Computed values

Formula	Symmetry	System	Functional	Remark	Surface energy [J m-2]	expt.
monoclinic PdNi5	C2/m, #12	(100) facet, film thickness 3.8 Å	DFT (PBEsol)	-	2.5	-
orthorhombic Pb3HgSeTe3	Amm2, #38	(010) facet, film thickness 12.1 Å	DFT (PBEsol)	-	0.3	-
orthorhombic YAl2N3	Cmc21, #36	(110) facet, film thickness 15.0 Å	LAK	doubtful: it includes the strain energy of another functional's geometry	1.7	-
monoclinic TaW2Mo2	C2/m, #12	(100) facet, film thickness 6.5 Å	DFT (r2SCAN)	-	3.7	-
WMo	Imma	(001) surface, 9.0 Å film	PET-OMat-S (machine-learned potential)	-	3.0	-
ZnSiN2	R-3m	(11-20) surface, 4.3 Å film	revPBE+D3(BJ)	doubtful: it includes the strain energy of another functional's geometry	3.5	-
orthorhombic Zn3SeTe2	Imm2, #44	(100) facet, film thickness 6.3 Å	DFT (PBEsol)	-	0.4	-
Ti2CO	R-3m	(10-10) surface, 5.2 Å film	MACE-MPA-0 (machine-learned potential)	-	2.9	-
rhombohedral Mg2Zn3Te5	R3m, #160	(010) facet, film thickness 8.7 Å	DFT (PBEsol)	-	0.3	-
orthorhombic YScInN3	Imm2, #44	(010) facet, film thickness 4.7 Å	DFT (PBEsol)	-	1.0	-
orthorhombic In2GaAs2Sb	Imm2, #44	(010) facet, film thickness 13.1 Å	DFT (PBE)	-	0.5	-
monoclinic ZrO2	P21/c, #14	(010) facet, film thickness 10.5 Å	DFT (PBE)	-	2.2	ZrO2 (monoclinic, P21/c): mean surface energy 2.9 J/m² (surface enthalpy, hydrated surface, averaged over facets, calorimetry on nanoparticles)